Computed values

When CsNdCdTe3 (space group Cmcm, No. 63) is calculated with r2SCAN+rVV10, the ρ is 5.58 g/cm3 and the signed distance to the hull of all other phases (positive above) is -23 meV atom⁻¹. In experiments on it, the density is 5.596 g/cm³ (orthorhombic, X-ray density).